cubic Au₃BrRb₄ (Im3̄m)
functional: the Wannier-Mott model (on r²SCAN's masses and permittivity)
remark: by the Wannier-Mott model
computed exciton binding energy included in the optical gap: 0.09 eV

orthorhombic MoSi₂(101) surface (Pnma)
functional: DFT (r2SCAN)
work function Φ: 4.51 eV
measured: MoSi2 (I4/mmm): work function 4.73 eV